First-principles data

orthorhombic GeSc2SeTe3(010) surface (Imm2, No. 44), 14.5 Å thick
functional: PET-OMAD-S (machine-learned potential)
E_surf: 0.33 J m⁻²

monoclinic GeSi2N4(010) surface (P2_1/m, No. 11), 4.4 Å thick
functional: GGA-PBEsol
E_surf: 2.75 J m⁻²

monoclinic NaAgCo2O4(010) surface (C2/m, No. 12), 7.2 Å thick
functional: GGA-PBE
remark: doubtful: it includes the strain energy of another functional's geometry
E_surf: 1.25 J m⁻²

fluorite cadmium fluoride(111) surface, 15.6 Å thick
functional: GGA-PBEsol
E_surf: 0.39 J m⁻²